RPBE-D3//r2SCAN+rVV10 run on RuCp2 adsorbed on bare α-Al2O3(0001), coverage 0.73 per nm², intact (remark: not checked against measurements) finished: adsorption energy (negative if bound) = -1.41 eV
rev-vdW-DF2//r2SCAN+rVV10 run on CO adsorbed on Si(100)-(2×1) with one OH and one H per dimer, all OH on the same side of the row, coverage 0.85 per nm², intact (remark: not checked against measurements; at best metastable, as a reacted form is lower in r2SCAN+rVV10) finished: adsorption energy (negative if bound) = -0.21 eV
r2SCAN+rVV10//rev-vdW-DF2 run on cyclic CH₂CH₂CH₂CH₂CH₂CH₂ adsorbed on Al-terminated Al₃Ti(110) (remark: the same calculation in rev-vdW-DF2 missed its lab check) finished: adsorption energy (negative if bound) = -0.39 eV, formation energy (against CH4(g) and H2(g)) = 3.96 eV
RPBE-D3//r2SCAN+rVV10 run on CH4 adsorbed on amorphous SiO2 with 4.1 F per nm², coverage 0.69 per nm², intact (remark: not checked against measurements; one small patch, and a learned potential made the glass; the surface is metastable, as it has a lower form) finished: adsorption energy (negative if bound) = -0.21 eV
r2SCAN+rVV10 run on BuPO3H2 adsorbed on bare Co(0001), coverage 0.68 per nm², intact (remark: this method missed its lab check) finished: adsorption energy (negative if bound) = -1.75 eV
r2SCAN+rVV10 run on H₂* on β-Ga₂O₃(010) fluorinated with 2.9 on-top and 8.7 bridging F per nm², coverage 0.73 per nm², intact (remark: not checked against measurements; the surface is metastable, as it has a lower form) finished: adsorption energy (negative if bound) = -0.27 eV
r2SCAN+rVV10//rev-vdW-DF2 run on Ru(tmm)(CO)3 adsorbed on Ru(0001) precovered with 7.5 H per nm², 1.59 nm² cell, tmm: trimethylenemethane (remark: the same calculation in rev-vdW-DF2 missed its lab check on clean surfaces; an adsorbed state may be short-lived) finished: adsorption energy (negative if bound) = -3.67 eV, change in adsorption energy from the clean surface (positive if weaker) = 0.33 eV
rev-vdW-DF2//r2SCAN+rVV10 run on WF₆/aminated m-HfO₂(001) (3.8 μ-NH₂ and 3.8 μ-OH per nm²), coverage 0.95 per nm², intact (remark: not checked against measurements; the surface is metastable, as it has a lower form; at best metastable, as a reacted form is lower in r2SCAN+rVV10) finished: adsorption energy (negative if bound) = -0.85 eV
optB88-vdW//rev-vdW-DF2 run on Mo(C₆H₆)₂ adsorbed on Mo(110) with a precoverage of 1.1 C₆H₆ nm⁻², 1.75 nm² cell (remark: the same calculation in rev-vdW-DF2 missed its lab check on clean surfaces) finished: adsorption energy (negative if bound) = -1.63 eV, change in adsorption energy from the clean surface (positive if weaker) = 0.25 eV
RPA@PBEsol//r2SCAN+rVV10 run on SiH₂Cl₂ on clean TiN(100), coverage 0.86 per nm², intact (remark: not checked against measurements; at best metastable, as a reacted form is lower in r2SCAN+rVV10) finished: adsorption energy (negative if bound) = -1.39 eV
HSE06-D3//r2SCAN+rVV10 run on NH3 adsorbed on fluorinated monoclinic ZrO2(-111), with 18.0 F per nm², coverage 0.75 per nm², intact (remark: not checked against measurements; the surface is metastable, as it has a lower form; a bond of the surface opens) finished: adsorption energy (negative if bound) = -1.39 eV
r2SCAN+rVV10 run on benzene adsorbed on bare Rh(111), coverage 1.01 per nm², intact (remark: this method missed its lab check) finished: adsorption energy (negative if bound) = -2.80 eV
RPBE//rev-vdW-DF2 run on MoO2Br adsorbed on Si-terminated tetragonal MoSi2(112) precovered with 12.1 O per nm², 1.24 nm² cell (remark: the same calculation in rev-vdW-DF2 missed its lab check on clean surfaces; the surface itself rearranges; the layer has a lower arrangement that the search missed; may include a further rebuilding of the surface) finished: adsorption energy (negative if bound) = -1.27 eV, change in adsorption energy from the clean surface (positive if weaker) = 2.34 eV
rev-vdW-DF2 run on HCl on an otherwise clean Au(111) surface, coverage 0.86 per nm², intact (remark: the same calculation in r2SCAN+rVV10 missed its lab check; the real surface's reconstruction is left out) finished: adsorption energy (negative if bound) = -0.19 eV
r2SCAN+rVV10 run on iPrOH adsorbed on hydroxylated wurtzite ZnO(10-10), with 3.0 terminal OH, 3.0 bridging OH and 3.0 H2O per nm², coverage 0.75 per nm², intact (remark: not checked against measurements) finished: adsorption energy (negative if bound) = -0.86 eV
rev-vdW-DF2 run on CH₄ on an otherwise clean Pt(111) surface, coverage 0.94 per nm², intact (remark: the same calculation in r2SCAN+rVV10 missed its lab check) finished: adsorption energy (negative if bound) = -0.15 eV
rev-vdW-DF2 run on cyclo[C(CH2CH3)(SiI3)CHCHCHCH] adsorbed on Ni/Si-terminated NiSi(111) (remark: this method missed its lab check) finished: adsorption energy (negative if bound) = -1.88 eV, formation energy (against CH4(g), SiH4(g), HI(g) and H2(g)) = 3.13 eV
r2SCAN+rVV10 run on F adatom on a bare Cu(111) slab, coverage 1.14 per nm² (remark: this method missed its lab check) finished: adsorption energy (negative if bound) = -4.05 eV, adsorption energy (against half a free F2 molecule) = -3.19 eV
optB88-vdW//rev-vdW-DF2 run on SiCl3CH2CHCH2 adsorbed on Co/Si-terminated CoSi2(110) (remark: the same calculation in rev-vdW-DF2 missed its lab check) finished: adsorption energy (negative if bound) = -1.48 eV, formation energy (against CH4(g), SiH4(g), HCl(g) and H2(g)) = -1.18 eV
rev-vdW-DF2 run on Al(CH3)2Cl adsorbed on Al/Sc-terminated Al3Sc(111) (remark: this method missed its lab check; some starts fell apart, so it may be short-lived) finished: adsorption energy (negative if bound) = -1.43 eV, formation energy (against Al(s), CH4(g), HCl(g) and H2(g)) = -1.29 eV
r2SCAN+rVV10//rev-vdW-DF2 run on SiCl(CH₃)₃_ads on iridium (111) (remark: the same calculation in rev-vdW-DF2 missed its lab check) finished: adsorption energy (negative if bound) = -0.82 eV, formation energy (against CH4(g), SiH4(g), HCl(g) and H2(g)) = -1.17 eV
r2SCAN+rVV10//rev-vdW-DF2 run on CH₃F adsorbed on Ni-terminated δ-Ni₂Si(100) (axes b < a < c) (remark: the same calculation in rev-vdW-DF2 missed its lab check) finished: adsorption energy (negative if bound) = -0.50 eV, formation energy (against CH4(g), HF(g) and H2(g)) = 0.70 eV
RPBE-D3//r2SCAN+rVV10 run on SiMe3F adsorbed on hydroxylated anatase TiO2(001), with 4.7 terminal OH per nm², coverage 0.78 per nm², intact (remark: not checked against measurements; the real surface's reconstruction is left out) finished: adsorption energy (negative if bound) = -0.67 eV
rev-vdW-DF2//r2SCAN+rVV10 run on SiCl₄ on rutile GeO₂(110) with a fluorinated surface of 5.6 terminal and 5.6 bridging F per nm², coverage 0.93 per nm², intact (remark: not checked against measurements; depends on the slab's thickness) finished: adsorption energy (negative if bound) = -0.31 eV
r2SCAN+rVV10//rev-vdW-DF2 run on surface-bound SiBr₄ on silicon-terminated C54-TiSi₂(111) (remark: the same calculation in rev-vdW-DF2 missed its lab check) finished: adsorption energy (negative if bound) = -0.48 eV, formation energy (against HBr(g), SiH4(g) and H2(g)) = -3.62 eV
optB88-vdW//rev-vdW-DF2 run on AlCl adsorbed on the Al/Co-terminated CoAl(110) surface (remark: the same calculation in rev-vdW-DF2 missed its lab check) finished: adsorption energy (negative if bound) = -2.92 eV, formation energy (against Al(s), HCl(g) and H2(g)) = -2.72 eV
HSE06-D3//r2SCAN+rVV10 run on SiF₂/β-Si₃N₄(0001) with 6.0 NH₂ and 6.0 NH per nm², coverage 0.67 per nm², intact (remark: not checked against measurements; at best metastable, as a reacted form is lower in r2SCAN+rVV10) finished: adsorption energy (negative if bound) = -1.36 eV
optB88-vdW//rev-vdW-DF2 run on CH₃CH₂I_ads on nickel (111) (remark: the same calculation in rev-vdW-DF2 missed its lab check) finished: adsorption energy (negative if bound) = -1.11 eV, formation energy (against CH4(g), HI(g) and H2(g)) = 0.09 eV
ωB97M-V//r2SCAN+rVV10 run on HBr adsorbed on bare AlN(10-10), coverage 1.08 per nm², intact (remark: not checked against measurements; at best metastable, as a reacted form is lower in r2SCAN+rVV10) finished: adsorption energy (negative if bound) = -0.73 eV
RPBE-D3//r2SCAN+rVV10 run on CO₂ adsorbed on a free-standing hexagonal BN monolayer, coverage 0.74 per nm², intact (remark: not checked against measurements) finished: adsorption energy (negative if bound) = -0.16 eV
r2SCAN+rVV10 run on Ru(EtCp)2 adsorbed on 4H-SiC(0001), with one OH on each top Si atom, coverage 1.02 per nm², intact (remark: not checked against measurements; an idealized termination) finished: adsorption energy (negative if bound) = -0.79 eV